1. gaseous SbMe2(SMe), name: (methanethiolato)dimethylantimony: ωB97M-V//ωB97X-D3(BJ) change in the cation's energy on relaxing from the neutral's geometry -0.52 eV
2. gaseous BO2, name: boron dioxide: ωB97M-V//ωB97X-D3(BJ) change in the cation's energy on relaxing from the neutral's geometry -0.06 eV, change in the anion's energy on relaxing from the neutral's geometry 0.00 eV
3. gaseous CuF(OH), name: fluoro(hydroxo)copper: ωB97M-V//ωB97X-D3(BJ) (remark: a ground state's spin is unsure) change in the cation's energy on relaxing from the neutral's geometry -0.19 eV
4. gaseous P(OMe)3, name: trimethoxyphosphine: ωB97M-V//ωB97X-D3(BJ) change in the cation's energy on relaxing from the neutral's geometry -1.04 eV
5. gaseous HfBr(NMe2)3, name: bromotris(dimethylamido)hafnium: ωB97M-V//ωB97X-D3(BJ) change in the cation's energy on relaxing from the neutral's geometry -0.68 eV
6. gaseous RhOBr2, name: dibromooxorhodium: ωB97M-V//ωB97X-D3(BJ) change in the cation's energy on relaxing from the neutral's geometry -0.06 eV
7. gaseous ZrCl4(SMe2), name: tetrachloro(dimethyl sulfide)zirconium: ωB97M-V//ωB97X-D3(BJ) change in the cation's energy on relaxing from the neutral's geometry (the cation is in loosely held pieces) -0.97 eV, change in the anion's energy on relaxing from the neutral's geometry -0.44 eV
8. gaseous As(SH)2, name: bis(sulfanyl)arsenic: ωB97M-V//ωB97X-D3(BJ) change in the cation's energy on relaxing from the neutral's geometry -0.19 eV, change in the anion's energy on relaxing from the neutral's geometry -0.74 eV
9. gaseous Hf(MeCp)Me, name: methyl(methylcyclopentadienyl)hafnium: ωB97M-V//ωB97X-D3(BJ) (remark: spin-contaminated) change in the cation's energy on relaxing from the neutral's geometry -0.37 eV, change in the anion's energy on relaxing from the neutral's geometry -0.01 eV
10. gaseous Si(NCO)2, name: bis(isocyanato)silicon: ωB97M-V//ωB97X-D3(BJ) change in the cation's energy on relaxing from the neutral's geometry -0.54 eV, change in the anion's energy on relaxing from the neutral's geometry -0.27 eV
11. gaseous AgCl(C2H4), name: chloro(ethylene)silver: ωB97M-V//ωB97X-D3(BJ) change in the cation's energy on relaxing from the neutral's geometry -0.07 eV, change in the anion's energy on relaxing from the neutral's geometry -0.43 eV
12. gaseous Sn(vinyl)3, name: trivinyltin: ωB97M-V//ωB97X-D3(BJ) change in the cation's energy on relaxing from the neutral's geometry -1.02 eV, change in the anion's energy on relaxing from the neutral's geometry -0.63 eV
13. gaseous Si(OMe)2(OiPr), name: isopropoxodimethoxosilicon: ωB97M-V//ωB97X-D3(BJ) change in the cation's energy on relaxing from the neutral's geometry -1.67 eV, change in the anion's energy on relaxing from the neutral's geometry -0.91 eV
14. gaseous ReBr5, name: rhenium pentabromide: ωB97M-V//ωB97X-D3(BJ) change in the cation's energy on relaxing from the neutral's geometry -0.20 eV, change in the anion's energy on relaxing from the neutral's geometry -0.68 eV
15. gaseous Si(SiMe3)Cl3, name: trichloro(trimethylsilyl)silane: ωB97M-V//ωB97X-D3(BJ) change in the cation's energy on relaxing from the neutral's geometry -0.83 eV
16. gaseous AgO, name: silver monoxide: ωB97M-V//ωB97X-D3(BJ) change in the cation's energy on relaxing from the neutral's geometry -0.18 eV, change in the anion's energy on relaxing from the neutral's geometry -0.05 eV
17. gaseous Sn(SiH3), name: (silyl)tin: ωB97M-V//ωB97X-D3(BJ) change in the cation's energy on relaxing from the neutral's geometry -0.10 eV, change in the anion's energy on relaxing from the neutral's geometry -0.09 eV
18. gaseous ZnH(tBu), name: (tert-butyl)hydridozinc: ωB97M-V//ωB97X-D3(BJ) change in the cation's energy on relaxing from the neutral's geometry -0.62 eV
19. gaseous BMe(OMe), name: methoxo(methyl)boron: ωB97M-V//ωB97X-D3(BJ) change in the cation's energy on relaxing from the neutral's geometry -1.70 eV
20. gaseous Sc(vinyl)Cl2, name: dichloro(vinyl)scandium: ωB97M-V//ωB97X-D3(BJ) change in the cation's energy on relaxing from the neutral's geometry (the cation is rearranged) -1.19 eV, change in the anion's energy on relaxing from the neutral's geometry (the anion is rearranged) -0.41 eV
21. gaseous InHEt2, name: diethylhydridoindium: ωB97M-V//ωB97X-D3(BJ) change in the cation's energy on relaxing from the neutral's geometry -0.87 eV
22. gaseous AsHMe2, name: dimethylarsine: ωB97M-V//ωB97X-D3(BJ) change in the cation's energy on relaxing from the neutral's geometry -0.64 eV
23. gaseous Nb(SH)4, name: tetrakis(sulfanyl)niobium: ωB97M-V//ωB97X-D3(BJ) change in the cation's energy on relaxing from the neutral's geometry -0.46 eV
24. gaseous SeCl2, name: selenium dichloride: ωB97M-V//ωB97X-D3(BJ) change in the cation's energy on relaxing from the neutral's geometry -0.12 eV, change in the anion's energy on relaxing from the neutral's geometry -1.69 eV
25. gaseous Mn(MeCp)(CO), name: carbonyl(methylcyclopentadienyl)manganese: ωB97M-V//ωB97X-D3(BJ) change in the cation's energy on relaxing from the neutral's geometry -0.46 eV
26. gaseous PbF, name: lead monofluoride: ωB97M-V//ωB97X-D3(BJ) change in the cation's energy on relaxing from the neutral's geometry -0.07 eV, change in the anion's energy on relaxing from the neutral's geometry -0.06 eV
27. gaseous AcOEt, name: ethyl acetate: ωB97M-V//ωB97X-D3(BJ) change in the cation's energy on relaxing from the neutral's geometry -0.35 eV
28. gaseous Co(CO)(NO), name: carbonyl(nitrosyl)cobalt: ωB97M-V//ωB97X-D3(BJ) (remark: spin-contaminated; not a one-electron transition, so may not be a spectrum's first strong band) change in the cation's energy on relaxing from the neutral's geometry -0.32 eV
29. gaseous CoCl2(OH2), name: aquadichlorocobalt: ωB97M-V//ωB97X-D3(BJ) change in the cation's energy on relaxing from the neutral's geometry -0.44 eV, change in the anion's energy on relaxing from the neutral's geometry (the anion is in loosely held pieces) -0.60 eV
30. gaseous Ru(C2H4)(CO)2, name: dicarbonyl(ethylene)ruthenium: ωB97M-V//ωB97X-D3(BJ) change in the cation's energy on relaxing from the neutral's geometry -1.14 eV, change in the anion's energy on relaxing from the neutral's geometry -0.80 eV
31. gaseous CoCl(OH), name: chloro(hydroxo)cobalt: ωB97M-V//ωB97X-D3(BJ) change in the cation's energy on relaxing from the neutral's geometry -0.17 eV, change in the anion's energy on relaxing from the neutral's geometry -0.20 eV
32. gaseous Mo(MeCp)(CO), name: carbonyl(methylcyclopentadienyl)molybdenum: ωB97M-V//ωB97X-D3(BJ) (remark: a ground state's spin is unsure) change in the cation's energy on relaxing from the neutral's geometry -0.28 eV